Computed values

| formula | system | functional | remark | result |
|---|---|---|---|---|
| SiH2OC(CH3)(CHC(CH3)(O)) on the (0001) surface of cobalt | - | optB88-vdW//rev-vdW-DF2 | the same calculation in rev-vdW-DF2 missed its lab check | formation energy (against CH4(g), H2O(g), SiH4(g) and H2(g)) 2.51 eV |
| initially bare cubic TaN(100), after replacing 10.4 N per nm² by O | removal of one surface atom as NO(g), 0.77 nm² supercell | RPBE//r2SCAN+rVV10 | not checked against measurements; a rebuilt layer, which a real surface needn't reach; an upper bound; r2SCAN+rVV10's magnetism here may be an artefact; the starting surface has a lower form | removal energy (at the easiest site found, with any ligands taken from the surface) 8.00 eV |
| isolated neutral Cl–Zr diatomic system | state: lowest found, energy reference: free atoms | scalar-relativistic Hartree-Fock | not checked against measurements | interaction energy (1.2 Å apart) 56.50 eV; interaction energy (1.3 Å apart) 37.68 eV; interaction energy (1.4 Å apart) 24.50 eV; interaction energy (1.5 Å apart) 15.38 eV; interaction energy (1.6 Å apart) 9.011 eV; interaction energy (1.8 Å apart) 1.468 eV |
| a free-standing (011) film of 12 cation layers cut from antipolar orthorhombic (Pbca) ZrO2 | indexed on a 10.1 × 5.3 × 5.1 Å cell, bare | r2SCAN+rVV10 | not checked against measurements; the k-mesh can miss a band edge | ionisation energy (mean of both faces) 6.63 eV; electron affinity (mean of both faces) 2.48 eV; calculated band gap (counting any surface states) 4.2 eV |
| reaction MoHCp(CO)3(g) + 5 H2O2(g) → Mo(s) + 5 CO2(g) + 3 CO(g) + 8 H2(g) | - | optB88-vdW//rev-vdW-DF2 | this method missed its lab check, putting depositions too far uphill | electronic reaction energy -10.78 eV; reaction free energy with each gas at 1 bar (200 °C) -18.22 eV; reaction free energy with each gas at 1 bar (300 °C) -19.44 eV; reaction free energy with each gas at 1 bar (400 °C) -20.67 eV |
| gaseous MnMe2 | name: dimethylmanganese | ωB97M-V//ωB97X-D3(BJ) | spin-contaminated | change in the cation's energy on relaxing from the neutral's geometry -1.11 eV |
| polycrystalline CsCl-type IrAl wire with 2 nm of insulating liner | trench depth = 2 × width, 295 K, diffuse wall scattering, grains as long as the line is wide | r2SCAN + a Boltzmann-Landauer line model | not checked against measurements; some of the line model's inputs missed their lab checks; the functionals differ widely on the bulk resistivity; the grain boundaries' resistance may not be converged | resistance per length (10 nm wide trench) 15900 Ω/μm; resistance per length (15 nm wide trench) 3140 Ω/μm; resistance per length (20 nm wide trench) 1130 Ω/μm; resistance per length (50 nm wide trench) 59.1 Ω/μm |
| coherent rutile TiO2/GeO2 multilayer with periodic (100) stacking | repeated bilayer of 5 and 1 cation planes, free of stress, P2/m structure, ideal rutile basis, constant-strain monodomain values at 0 K | DFT-LDA | the same calculation in r2SCAN+rVV10 missed its lab check; undoped rutile TiO2 comes out much too soft | mean static permittivity 121; static permittivity normal to the layers 62.4; static permittivity along a 62.4; static permittivity along b 82.4; static permittivity along c 218 |